First-principles data

In-Ga-Zn oxide (amorphous, 2:3:1 metal atomic ratio), O atom (of those within 4 Å) whose 1s level changes most at an O vacancy (charge 0) by r2SCAN with a full core hole (remark: such values missed their lab check; a learned potential made the glass; some sites may ionize in a larger cell; some sites include a lasting rearrangement of the glass) → 1σ spread of the O K-edge absorption centroid over 32 sites 0.30 eV, spectral centroid Ec of the O K-edge absorption over 528–548 eV at 1 eV broadening, calibrated using the measured ZnO peak and averaged over the 6 sites with 2 In + 1 Ga coordination 538.49 eV, mean O K-edge centroid energy for O bonded to 2 In, 1 Ga and 1 Zn (3 sites, 528–548 eV window, 1 eV broadening, calibrated against the experimental ZnO peak) 538.53 eV, spectral centroid Ec of the O K-edge absorption over 528–548 eV at 1 eV broadening, calibrated using the measured ZnO peak and averaged over the 3 sites with 3 In + 1 Zn coordination 538.23 eV, spectral centroid Ec of the O K-edge absorption over 528–548 eV at 1 eV broadening, calibrated using the measured ZnO peak and averaged over the 5 sites with 1 In + 2 Ga coordination 538.73 eV, mean O K-edge centroid energy for O bonded to 1 In, 1 Ga and 1 Zn (4 sites, 528–548 eV window, 1 eV broadening, calibrated against the experimental ZnO peak) 538.33 eV
substitutional fluorine impurity (F_O) in amorphous In-Ga-Zn-O of composition In:Ga:Zn = 10:1:1 by DFT-HSE06 (remark: a learned potential made the glass; not checked against measurements; the sites that gave a value needn't be typical; some of the neutral vacancies are shallow in r2SCAN, and may ionise in a larger cell) → standard deviation over sites of the Fermi level, counted upwards from the conduction band minimum, at which the ion takes two electrons and parts into a neutral O vacancy and a distant ion (charge +1) 0.29 eV
otherwise clean GaP(110), reaction H* + H* → H2(g) (recombinative desorption) at two bonded surface atoms (Ga-H and P-H), 1.25 nm² cell by HSE06-D3(BJ)//r2SCAN+rVV10 (remark: not checked against measurements; a state may be no true minimum) → reaction energy excluding product desorption 0.42 eV, ΔE_des (gaseous product) 0.12 eV
H₂S-covered zinc-blende ZnS(110) (one molecule per topmost Zn, degree of dissociation into SH and H equal to 1/3), band of the wag of SH2 bonded to Zn (mixed with the rock of SH2 bonded to Zn; the lower in wavenumber of 2 such; one mode per cell) at the reacting site after the step S-H* + HfCl4 → S-HfCl3* + HCl, 1.2 nm² per periodic cell by rev-vdW-DF2 (remark: not checked against measurements; the product may have lower forms) → per-cell infrared absorption intensity for light polarized normal to the surface 4.9 km/mol
adsorbate-free Ge(001)-(2×1), reaction SiH2Cl2(g) → SiHCl2* + H* (dissociative adsorption; SiHCl2 goes to the B atom and H to the Ge atom) at the two atoms of one dimer (bare Ge and bare B), in-plane supercell area 2.56 nm² by RPBE//r2SCAN+rVV10 (remark: not checked against measurements; one fragment hasn't reached its own site; other bonds change too) → E_rxn (product vs. separated reactants) -0.71 eV
non-crystalline In-Ga oxide of metal composition In:Ga = 1:5, Ga atom (bonded to 4 O and 1 H; to 4 O without the defect; 1.94 Å from the defect) at an O vacancy with one H 4.1 Å away (charge +1; as H on metal; the missing O was bonded to 3 Ga; the metals nearest to the vacant site are Ga at 2.2 Å, Ga at 2.6 Å, Ga at 2.9 Å, Ga at 3.1 Å and Ga at 3.1 Å) by DFT-r2SCAN (remark: such values missed their lab check; a learned potential made the glass) → C_Q(⁷¹Ga) -20.7 MHz, asymmetry parameter η of the electric field gradient tensor 0.66
tetragonal SrTiO3 [I4/mcm], Re on Ti's site, net spin 1 μB at charge +2 and 2 μB at charge +1 by HISS (remark: depends on the cell's size; may include a distortion of the host itself; such values missed their lab check) → photon energy of vertical emission on electron capture at charge +2, if radiative 0.40 eV, vertical optical transition energy for electron ionization at q = +1 2.52 eV, vertical PL energy, valence band hole captured by the defect at q = +1 1.54 eV, vertical valence-band-to-defect transition energy, initial charge +2 3.65 eV
V_O + N near the interface of m-HfO₂(001) on amorphous SiO₂, 5.9 Å from interface 1 in m-HfO₂ by DFT-r2SCAN (remark: one site in one model; not checked against measurements) → binding energy of N relative to a free N atom (positive if bound), charge state +2 before and after binding 2.07 eV, binding energy of N relative to a free N atom (positive if bound), charge state +1 before and after binding 4.04 eV, binding energy of N relative to a free N atom (positive if bound), charge state 0 before and after binding 6.19 eV, binding energy of N relative to a free N atom (positive if bound), charge state -1 before and after binding 9.39 eV, binding energy (positive if bound) relative to a free N atom (Fermi level at the VBM of monoclinic HfO2) 2.65 eV, binding energy (positive if bound) relative to a free N atom (Fermi level at mid-gap of monoclinic HfO2) 5.56 eV
Ti(CH3NCH2)(N(CH3)2)2Cp adsorbed on Si/Ti-terminated C54-TiSi2(131) (axes a < b < c) by RPBE//rev-vdW-DF2 (remark: the same calculation in rev-vdW-DF2 missed its lab check; a bond is so stretched that an adsorbate may be little more than its pieces) → E_f (vs. Ti(s), CH₄(g), NH₃(g), H₂(g)) 12.36 eV
zinc-blende GaSb [F-43m], Pd on Ga's site by DFT-HSE06 (remark: an unsure finite-size correction; spin-orbit coupling matters here, and is left out; may be too deep; less sure for a partly filled d or f shell; a charge may not be stable) → E(2−/−) - E_VBM 0.65 eV, E_CBM - E(2−/−) 0.23 eV
cubic yttria [Ia-3], F_O-Ca_Y pair, charge -1, spin 1/2, on the Y site with 6 O at a mean 2.28 Å, about C1 symmetry, nucleus: Y with 5 O at 2.23 to 2.35 Å and 1 F at 2.34 Å, with the most spin by PBEsol on HSE06 geometries → N↑ − N↓ in the atom's Voronoi cell 0.137 electrons
non-crystalline Ga-Zn oxide of metal composition Ga:Zn = 2:1, Zn atom (bonded to 4 O; 3.82 Å from the defect) at an O vacancy holding one H (charge +1; as H on metal; the missing O was bonded to 2 Ga and 2 Zn; nearest metals Zn at 1.9 Å, Ga at 1.9 Å, Zn at 2.4 Å, Ga at 2.4 Å and Zn at 3.4 Å) by DFT-r2SCAN (remark: such values missed their lab check; a learned potential made the glass) → ⁶⁷Zn quadrupolar coupling constant C_Q 25.8 MHz, asymmetry parameter η of the electric field gradient tensor 0.76